{"formula": "clean ruthenium (0001) surface", "case": "reaction [C6H5N]H* + Ru(acac)3 → [C6H5N]Ru(acac)2* + Hacac (Ru(acac)3 = tris(acetylacetonato)ruthenium) at a full inhibitor layer of aniline (bound by aniline → C6H6N* + ½ H2; 1.9 per nm²), 1.57 nm² cell", "xc": "r2SCAN+rVV10", "remark": "not checked against measurements", "reaction energy from the separated reactants to the adsorbed products [eV]": -0.79, "overall reaction energy, separated reactants to separated products [eV]": -0.73}